- orthorhombic (Pca2_1) Hf₀.₅Zr₀.₅O₂(111) ferroelectric capacitor with Ru(0001) electrodes at zero bias, 6 cation planes thick, ordered alloy, hcp Ru strained to fit the film, abrupt single-domain model, polarization counted from cubic fluorite, with Pt in place of the metal of the electrode's first plane at its top interface: LDA on r2SCAN+rVV10 geometries (remark: not checked against measurements; such voltages were far off in lab checks, mostly with the wrong sign) built-in voltage Vbi (top minus bottom electron barrier, D = 0) 0.26 V